We ran transition-state theory on r2SCAN+rVV10 (no better than guessing on published processes) on the initial uptake of bis(ethylcyclopentadienyl)ruthenium after the inhibitor hexafluoroacetylacetone (enol) (100 Pa; a full layer wherever it stays) on uncovered Cu(111) compared with a SiOCH surrogate, methylated amorphous SiO2 carrying 2.8 Si-bound CH3 and 1.4 OH per nm² (partial pressure of the precursor: 10 Pa) (remark: this method missed its lab check on sticking probabilities; first steps on ideal surfaces, not a film's selectivity; one patch of a glass that a learned potential made; the slab may have a lower form; this approach missed its lab check on selectivity; uptake on Cu(111) may be too high; uptake on SiOCH may be too high) and found that its log10 of the uptake rate on Cu(111) over that on SiOCH (250 °C) is 7.3 and its log10 of the uptake rate on Cu(111) over that on SiOCH (350 °C) is 5.4.